Task: estimate the HSE06+BSE result for a sheet of PbZnSeTe.
Answer: binding energy of the first direct exciton 0.458 eV and spectral position of the lowest-energy bright exciton 1.500 eV